Computed values

Cs2NbBr4I2 [I4/mmm] by r²SCAN -> E_form -1.55 eV per atom